First-principles data

PBEsol ΔSCF on r2SCAN+rVV10 geometries run on (101) facet of SiO2 in the α-cristobalite phase capped with 4.9 OCH3 per nm², Cl atom (in Cl3Si; bonded to Si; one of 3 alike) of reacted SiCl4 (split into Cl3Si (on O) and CH3Cl (with CH3 from the slab, with no bond to the surface)), θ = 0.61 nm⁻² (remark: not checked against measurements; other products may be lower) finished: ΔBE(Cl 2p3/2) vs. Cl bonded to Si in SiCl4(g) = -1.42 eV
HSE06 ΔSCF on r2SCAN+rVV10 geometries run on anatase TiO2(001) hydroxylated to 4.7 terminal OH groups/nm², Cl atom (bonded to Si, and to Ti of the surface; one of 2 alike) of intact adsorbed SiHCl3, θ = 0.78 nm⁻² (remark: not checked against measurements; the real surface's full reconstruction is left out) finished: ΔBE(Cl 2p3/2) vs. Cl bonded to Si in SiHCl3(g) = -1.92 eV
RPBE ΔSCF on r2SCAN+rVV10 geometries run on bare Au(111), Cl atom (bonded to 3 Au of the surface) of the adsorbed product of the step SiH2Cl2 → SiH2Cl* + Cl*, coverage 0.86 per nm² (remark: not checked against measurements; the real surface's full reconstruction is left out; the product may have lower forms) finished: Cl 2p3/2 binding energy shift relative to Cl bonded to Si in gas-phase SiH2Cl2 (work function of the adsorbate-free surface added) = -3.90 eV
PBEsol ΔSCF on r2SCAN+rVV10 geometries run on (OH + H)/Si(100)-(2×1) (one pair per dimer, all OH on one side of the row), Cl atom (in Cl3Ge; bonded to Ge; accepting an H bond from O; one of 3 alike) of reacted GeCl4 (split into Cl3Ge (on Si) and Cl (on Si)), θ = 0.85 nm⁻² (remark: not checked against measurements; the surface is metastable, as it has a lower form; includes a rearrangement of the slab; other products may be lower) finished: ΔBE(Cl 2p3/2) vs. Cl bonded to Ge in GeCl4(g) = -2.78 eV
PBEsol ΔSCF on r2SCAN+rVV10 geometries run on GaN(10-10) (clean surface), Cl atom (bonded to 2 Ga of the surface) of reacted Si2Cl6 (split into Cl4Si2 (on Ga and N) and 2 × Cl (on Ga)), θ = 1.01 nm⁻² (remark: not checked against measurements; other products may be lower) finished: ΔBE(Cl 2p3/2) vs. Cl bonded to Si in Si2Cl6(g) = -2.39 eV
r2SCAN ΔSCF on r2SCAN+rVV10 geometries run on adsorbate-free CoSi2(111) cut to expose an intact Si-Co-Si sandwich layer, Cl atom (bonded to Ta; Cl-Ta 2.28 Å; one of 2 alike) of intact adsorbed TaCl5, θ = 0.91 nm⁻² (remark: not checked against measurements; at best metastable, as a reacted form is lower) finished: ΔE_B(Cl 2p3/2) + Φ(adsorbate-free surface), relative to the average over 5 Cl bonded to Ta in gaseous TaCl5 = -2.24 eV, initial-state part of the Cl 2p3/2 shift (relative to Cl bonded to Ta in gaseous TaCl5, a mean over 5 such atoms, after adding the adsorbate-free surface's work function) = 0.02 eV, final-state (screening) part of the Cl 2p3/2 shift (relative to Cl bonded to Ta in gaseous TaCl5, a mean over 5 such atoms, after adding the adsorbate-free surface's work function) = -2.26 eV
r2SCAN ΔSCF on r2SCAN+rVV10 geometries run on hydroxylated monoclinic HfO2(001), with 7.6 bridging OH per nm², Cl atom (bonded to Hf of the surface; accepting an H bond from O) of reacted HCl (split into Cl (on Hf) and H (on O)), coverage 0.95 per nm² (remark: not checked against measurements; other products may be lower) finished: ΔBE(Cl 2p3/2) vs. Cl bonded to H in HCl(g) = -4.27 eV, Cl 2p3/2 CLS in the initial-state approximation, relative to Cl bonded to H in isolated HCl molecules = -1.74 eV, final-state contribution to the Cl 2p3/2 core-level shift relative to Cl bonded to H in gas-phase HCl = -2.53 eV
r2SCAN ΔSCF on r2SCAN+rVV10 geometries run on bare Ta(110), Cl atom (bonded to 4 Ta of the surface; one of 2 alike) of the adsorbed product of the step TiCl3* → TiCl2* + Cl* (earlier: TiCl4 dissociates at its bond to Cl), coverage 0.81 per nm² (remark: not checked against measurements; may be in another magnetic state; the product may have lower forms) finished: Cl 2p3/2 binding energy shift relative to Cl bonded to Ti in gas-phase TiCl4 (work function of the adsorbate-free surface added) = -1.24 eV, Cl 2p3/2 BE shift, initial-state part (adsorbate-free surface WF added, reference: Cl bonded to Ti in gas-phase TiCl4) = 1.33 eV, electronic relaxation part of the work-function-corrected chlorine 2p3/2 XPS shift vs. Cl attached to Ti in TiCl4 vapour (Φ of the adsorbate-free surface added) = -2.57 eV